DFT results

r²SCAN gives InGa$_{2}$P$_{3}$ (No. 119) ((001)-plane biaxial strain: +2.4%, cell clamped out of plane) a lowest q = 0 optical phonon frequency ν$_{opt}$ (minus sign if imaginary) of 79.28 cm⁻¹. r²SCAN predicts that TiNb$_{2}$Co (No. 44) (in the unit cell of TiMo$_{2}$Co) has a lowest q = 0 optical phonon frequency ν$_{opt}$ (minus sign if imaginary) of 126.0 cm⁻¹. PET-MAD-S 1.6+D3(BJ) (machine-learned potential) predicts that HfZrS$_{2}$Se$_{2}$ (No. 8) (uniaxial strain ∥ [010]: +1%) has a lowest q = 0 optical phonon frequency ν$_{opt}$ (minus sign if imaginary) of 61.56 cm⁻¹. PBEsol gives Al$_{3}$P$_{2}$As (No. 31) a lowest q = 0 optical phonon frequency ν$_{opt}$ (minus sign if imaginary) of 77.66 cm⁻¹.